Simulation summary

Calculations on Br_O in ordered Mg0.5Zn0.5O (Pmc21, #26) (an ordered alloy, on the 2a site with 2 Mg + 2 Zn neighbours at a mean 1.98 Å) with DD-RSH-CAM yield a shortest Br–Zn separation, defect charge +1 of 2.45 Å and a Br displacement from the ideal lattice site, charge state +1 of 0.13 Å.